## monoclinic InZnGeAs3 in Cm, (5 1 -2) surface
r²SCAN results
surface energy: 0.6 J/m2

## tetragonal Ir3Fe13 in P4/mmm, (1 0 1) surface
r²SCAN results
surface energy: 2.5 J/m2

## tetragonal SnZn2S4 in I-4, (1 1 0) surface
r²SCAN results
surface energy: 0.8 J/m2

## orthorhombic calcium metaniobate in Pbcn, (3 1 1) surface
r2SCAN+rVV10 results
surface energy: 1.2 J/m2

## LaTa3O9 in Pnma, (101) surface
r²SCAN results
surface energy: 1.1 J/m2

## orthorhombic magnesium ditantalate in Pbcn, (3 1 0) surface
r²SCAN results
surface energy: 1.3 J/m2

## TiIrZn in P63/mmc, (11-23) surface
r²SCAN results
surface energy: 1.8 J/m2

## tetragonal Bi3Sr7O2 in I4/mmm, (1 1 0) surface
r2SCAN+rVV10 results
surface energy: 0.6 J/m2

## orthorhombic Ti2GeO6 in Ibam, (1 0 0) surface
r2SCAN+rVV10 results
surface energy: 0.7 J/m2

## BiAl2Se4 in P4/nnc, (100) surface
r²SCAN results
surface energy: 0.2 J/m2

## orthorhombic Au3Mg2Ba in Cmcm, (1 3 0) surface
r²SCAN results
surface energy: 0.7 J/m2

## tetragonal Ga7Ag16B8AsS32 in I-4, (1 0 0) surface
r²SCAN results
surface energy: 0.9 J/m2

## monoclinic Ru2CaSr3O9 in P21/c, (1 0 1) surface
r²SCAN results
surface energy: 1.2 J/m2

## trigonal ThCrSbO6 in P-31c, (10-12) surface
r2SCAN+U results
surface energy: 1.3 J/m2

## trigonal Y6BaSi3B6O24F2 in P3m1, (20-21) surface
r²SCAN results
surface energy: 1.4 J/m2

## trigonal Y3C in P-3m1, (0001) surface
r2SCAN+D4 results
surface energy: 0.9 J/m2

## Nb4SiC3 in P63/mmc, (10-10) surface
r²SCAN results
surface energy: 2.0 J/m2

## orthorhombic Ga9Pd2Ca3 in Immm, (1 0 0) surface
r²SCAN results
surface energy: 1.0 J/m2

## hexagonal HfSe in P-6m2, (11-20) surface
r²SCAN results
surface energy: 1.6 J/m2

## Zr5NiSb3 in P63/mcm, (21-30) surface, no spin
r²SCAN results
surface energy: 1.4 J/m2

## trigonal NiMg4Ca7O12 in P3m1, (20-21) surface
r²SCAN results
surface energy: 1.2 J/m2

## orthorhombic VCu3O6 in Cmc21, (1 3 0) surface
r2SCAN+U results
surface energy: 0.4 J/m2

## hexagonal InTi2N in P63/mmc, (0001) surface
r²SCAN results
surface energy: 1.9 J/m2

## LiNi3O4 in C2/m, (20-1) surface
r2SCAN+U+rVV10 results
surface energy: 1.2 J/m2

## orthorhombic InSmS3 in Pnma, (1 0 0) surface
r2SCAN+rVV10 results
surface energy: 0.5 J/m2

## trigonal In3AgLa2 in P3m1, (01-12) surface
r²SCAN results
surface energy: 0.9 J/m2

## orthorhombic Fe3Mn13 in Amm2, (2 1 1) surface
r²SCAN results
surface energy: 1.9 J/m2

## triclinic Al2Pd13 in P-1, (-2 1 1) surface
PBEsol results
surface energy: 1.7 J/m2

## TiW2O8 in P2/c, (10-4) surface
r²SCAN results
surface energy: 0.4 J/m2

## monoclinic Sc2O5Te in P21/c, (1 0 0) surface
r²SCAN results
surface energy: 0.6 J/m2

## triclinic Ba4Si2Te5Se3 in P1, (1 0 -1) surface
r2SCAN+rVV10 results
surface energy: 0.4 J/m2

## tetragonal Ir3WTi4 in I4/mmm, (1 1 4) surface
r²SCAN results
surface energy: 2.5 J/m2